Calculated properties

| Compound | Space group | Case | Functional | Remark | Result |
|---|---|---|---|---|---|
| a-InGaZnO (In:Ga:Zn = 3:1:1) | - | O atom (bonded to 3 In and 1 Zn; 2.72 Å from the defect) at an O vacancy holding one H (charge +1; as H on metal; the missing O was bonded to 3 In and 1 Ga; nearest metals Ga at 1.7 Å, In at 2.3 Å, In at 2.6 Å, In at 2.7 Å and In at 3.3 Å) | HSE06 on r²SCAN geometries | such values missed their lab check; a learned potential made the glass | quadrupole coupling C_Q of ¹⁷O -3.80 MHz |
| Cl on O's site in amorphous In-Zn oxide (In:Zn = 5:1) | - | charge -1, as a chloride ion, with two electrons trapped near it, with Cl bonded to In at 2.67 Å, In at 2.72 Å, In at 2.72 Å, In at 2.78 Å | DFT-r2SCAN | a learned potential made the glass; in a larger cell the conduction band may take its electrons | highest harmonic wavenumber of the defect's atoms, with the host held 262 cm-1; Bader charge of that Cl -0.69 e |
| vapor-phase oxidative addition (OA) step RhCl(PF3)2 + H2O → RhH(OH)Cl(PF3)2 | - | - | PW6B95-D3(BJ)//ωB97X-D3(BJ) | the same calculation in ωB97M-V missed its lab check on transition metals' reaction enthalpies; a species has a lower, rearranged form | reaction enthalpy at 298 K 30.3 kJ/mol |
| InAgLi2 | F-43m, #216 | r²SCAN geometry | DFT-PBEsol | - | ballistic conductance per area (across the (001) plane) 0.773 ×10¹⁵ S/m²; ballistic conductance per area (across the (110) plane) 0.751 ×10¹⁵ S/m²; ballistic conductance per area (across the (111) plane) 0.773 ×10¹⁵ S/m² |
| the reaction CH2CH* + O* → CH2C* + OH* on Ir(111) | - | - | rev-vdW-DF2 | - | C-H distance in the transition state (breaking bond) 1.35 Å; H-O distance in the transition state (forming bond) 1.31 Å; magnitude of the transition state's imaginary frequency (rigid slab) 1544 cm-1; net Bader charge on the adsorbate in the transition state -0.87 e; zero-point correction to the forward barrier -0.15 eV |
| gas-phase reaction Ca(OtBu)2 → Ca(OtBu) + OtBu | - | - | a collision-limit estimate on r²SCAN-D4//PBE0-D3(BJ) | not checked against measurements | log10 of an upper bound on the high-pressure rate constant in s⁻¹ (200 °C) -24.6; log10 of an upper bound on the high-pressure rate constant in s⁻¹ (300 °C) -17.1; log10 of an upper bound on the high-pressure rate constant in s⁻¹ (400 °C) -11.8 |
| gas-phase dissociative electron attachment e⁻ + RuCpH(CO) → RuCp(CO)⁻ + H | - | - | B2GP-PLYP-D3(BJ)//ωB97X-D3(BJ) | not checked against measurements | thermochemical threshold energy at 0 K 1.63 eV |
| bare W(110) slab | - | reaction BuNH2 → C4H10N* + H* (by C-H scission; BuNH2 = butylamine), cell footprint 1.13 nm² | r²SCAN+rVV10 | this method missed its lab check on barriers | activation barrier (from the adsorbed state) 0.55 eV; transition-state energy (relative to the separated reactants) -1.25 eV |
| V_O at the 180° (100) domain wall in orthorhombic Pca2_1 Hf0.5Zr0.5O2 | - | with the tetragonal pattern reversed and the polar layers in register, cations ordered in planes that alternate along c, charge +1, defect at (0.25, 0.75, 0.25) of the non-polar parent's cell, 3-fold O site, one defect per 51 Å² of wall | PBEsol on r²SCAN+rVV10 geometries | not checked against measurements; the wall doesn't stay at some places; the wall slides freely from some places; uncorrected for its images' field, which can attract the wall | binding energy to the wall (positive if they attract) 0.527 eV |
| Si | Fd-3m, #227 | Cr interstitial at the 30° Shockley partial dislocation, Burgers vector 1/6⟨112⟩, line along ⟨110⟩, glide plane (111), core structure: glide set, with its core atoms paired along the line, one defect per 15.4 Å of line | DFT-r2SCAN | - | distance from Cr to its nearest atom (at the core, charge +1) 2.67 Å; Löwdin charge of Cr (at the core, charge +1) 0.80 e; Hirshfeld moment of Cr (at the core, charge +1) 4.05 μB; distance of its best site from the core's centre (charge +1) 1.2 Å; excess Voronoi volume of its best site in the clean core (charge +1) 2.0 % |
| wurtzite AlN with B on 16.7% of the cation sites | - | (0001) film at 0% biaxial strain, one quasi-random Al40B8N48 cell, single domain | DFT-PBEsol | the same calculation in r2SCAN+rVV10 missed its lab check | piezoelectric constant d33,f of a clamped film (along its normal) 3.61 pm/V |
| low quartz (SiO2) | - | O-site P (P_{O}), spin-polarized, total moment 1 μB at charge state +4 and 0 μB at charge state +3, not the lowest-energy structure but a metastable one at charge state +3 | DFT-HSE06 | it has rearranged away from the named sites; one charge is never the lowest (negative U); a lower electronic state was found; an unsure charge correction; such values missed their lab check | emission width at 0 K (electron capture at charge +4) 0.61 eV; emission width at 0 K (hole capture at charge +3) 0.62 eV |
| gaseous Si(NMe2)2(OH) | - | name: bis(dimethylamido)(hydroxo)silicon | ωB97X-D3(BJ) | - | zero-point energy 4.920 eV |
| 180° domain wall on the (21-30) plane in wurtzite Ga0.565Sc0.435N | - | IDB*, kink density 1 per 2.5 cells, wall displacement via kink migration, single random-alloy realization, 216 sites | r²SCAN+rVV10 | - | lattice constant a (of a single domain) 3.343 Å; lattice constant c (of a single domain) 5.166 Å |
| gas-phase reaction ZnMe(iPr) → ZnHMe + propene | - | - | CCSD(T)//PBE0-D3(BJ) | not checked against measurements | reaction enthalpy at 298 K 88.5 kJ/mol |
| MoOCl4* → MoOCl3* + Cl* on Mo(321) already carrying 10.8 × 10¹⁴ H adatoms/cm² | - | 1.11 nm² of surface per periodic cell | RPBE//rev-vdW-DF2 | the top lies below the separated reactants or products | energy of the transition state relative to the gas-phase reactant -2.68 eV; energy of the transition state less that on the clean surface, both relative to the gas 1.91 eV |
| gaseous Ta(OH)4 | - | name: tetrahydroxotantalum | binary-encounter-Bethe (BEB) theory on Hartree-Fock orbitals with an ωB97M-V threshold | not checked against measurements; Hartree-Fock's electronic state may differ from DFT's | total electron-impact ionization cross section at 50 eV 9.97 Å²; total electron-impact ionization cross section at 70 eV 11.1 Å²; total electron-impact ionization cross section at 100 eV 11.3 Å²; total electron-impact ionization cross section at 200 eV 9.69 Å²; total electron-impact ionization cross section at 500 eV 6.04 Å²; total electron-impact ionization cross section at 1000 eV 3.75 Å² |
| fcc Au Σ3 (77-5)/(-1 -1 11) [1-10] asymmetric tilt grain boundary | - | - | DFT-PBEsol | not checked against measurements; the work of separation may be too high; may not be converged | work of separation 1.83 J/m² |
| reaction Ti(C6H6)* → Ti(cyclo[CCHCHCHCHCH])* + H* on Si-terminated C54-TiSi2(111) | - | - | rev-vdW-DF2 | the barrier may be too low, as DFT didn't follow the whole path | C-H distance in the transition state (breaking bond) 1.89 Å; magnitude of the transition state's imaginary frequency (rigid slab) 134 cm-1; net Bader charge on the adsorbate in the transition state -0.05 e; zero-point correction to the forward barrier -0.19 eV |
| loss of one H atom from adsorbed CH3CCH to the N/Ti-terminated TiN(100) surface, leaving CH2CCH* and H* | - | - | harmonic transition-state theory on RPBE//rev-vdW-DF2 | the reactant is unbound in this method, so this means little | log10 of the forward rate constant in s⁻¹ (200 °C) 3.3; log10 of the forward rate constant in s⁻¹ (300 °C) 5.2; log10 of the forward rate constant in s⁻¹ (400 °C) 6.4 |
| the aqueous cleavage of the Ge-Ge bond of Ge(GeH3)(OH)2-GeH3 (a cluster model of germanium) by water (helped by H3PO4) | - | 3 further explicit waters, etchant at 1 mol/L, direct path with no adduct | B3LYP-D4/C-PCM | this method missed its lab check; ωB97M-V's barriers for Ge and SiGe are far above those from measured etch rates | Gibbs energy rise at 25 °C (between the two points that set ωB97M-V's barrier) 141.6 kJ/mol |
| 3C-SiC (F-43m) with B on 3.7% of the Si sites (1.8×10²¹ cm⁻³) | - | periodic array of neutral dopants, at the undoped r2SCAN lattice | DFT-r2SCAN | not checked against measurements | change from spin-orbit coupling in the Fermi level's depth in the band (undoped host with as many holes in rigid bands) 0.005 eV |
| Dy2O3 | Ia-3 | P on Dy's site, on the 8a site with 6 O neighbours at a mean 2.28 Å | DFT-HSE06 | - | distance from the P atom to its nearest neighbour, O (charge +2) 1.54 Å; displacement of the P atom from the lattice site (charge +2) 0.69 Å; distance from the P atom to its nearest neighbour, O (charge 0) 1.67 Å; displacement of the P atom from the lattice site (charge 0) 0.54 Å |
| Heusler Zn2AuAg | - | - | r²SCAN + SOC | not checked against measurements | electron-phonon coupling constant λ 0.472; transport electron-phonon coupling constant λ_tr 0.511; logarithmic average phonon energy ω_log 7.82 meV |
| gas-phase dissociation Ge(NMe2)⁻ → Ge⁻ + NMe2 | - | - | ωB97M-V//ωB97X-D3(BJ) | not checked against measurements; a ground state's spin is unsure | dissociation energy at 0 K 2.24 eV |
| an extra H atom in amorphous TaN | - | in one cell, at the highest saddle of the easiest endless path, with nearby atoms Ta 1.73, Ta 1.80, N 1.88 Å away, without zero-point energy | DFT-r2SCAN | not checked against measurements; for H in metallic glasses such barriers are mostly above the measured ones; a learned potential made the glass | activation energy of permeation (per atom, from H2 gas) 0.83 eV; activation energy of diffusion 1.14 eV |
| one H sitting in an O vacancy of amorphous In-Zn oxide having In:Zn = 2:1 | - | EF = EC, with ½O2 and ½H2 as reference states | HISS | a learned potential made the glass; not checked against measurements; some of its traps are shallow in r2SCAN, and may ionise in a larger cell | standard deviation over sites of the formation energy (charge -1) 0.76 eV |
| H interstitial in amorphous In-Ga-Zn-O (In:Ga:Zn = 1:3:2) | - | mean of 5 sites, hydroxyl O bonded to 1 In + 2 Zn, EF = E_CBM, relative to ½H2 | DFT-HSE06 | a learned potential made the glass; not checked against measurements | formation energy (charge +1) -0.40 eV |
| hydrogen-terminated germanium (100)-(2×1) with one hydrogen atom at each end of every dimer | - | band of the symmetric C-H stretch of CH2 bonded to C and N (2 modes per cell) at the reacting site after the step Ge-H* + Hf(NEtMe)4 → Ge-Hf(NEtMe)3* + HNEtMe, cell covering 1.3 square nanometres | DFT-PBEsol | not checked against measurements; the product may have lower forms; rough, from few k-points | infrared intensity (per cell, summed over both in-plane directions) 230 km/mol |
| zinc-blende-type AlN alloyed with Zr, with cation-site fractions of 18.8% Zr and 6.25% compensating vacancies | - | unstressed, disorder represented by a single Al36Zr9N48 quasirandom cell | r²SCAN+rVV10 | not checked against measurements | lattice constant a 4.472 Å |
| gas-phase ion-pair formation e⁻ + InMe(vinyl) → InMe⁺ + C2H3⁻ + e⁻ | - | - | B2GP-PLYP-D3(BJ)//ωB97X-D3(BJ) | not checked against measurements | thermochemical threshold energy at 0 K 8.14 eV |
| PH3 on freestanding 1L-MoS2 | - | molecular adsorbate, areal density 0.72 nm⁻² | r²SCAN+rVV10 | - | net Bader charge on the adsorbate 0.01 e; vacuum level shift on adsorption -0.10 eV |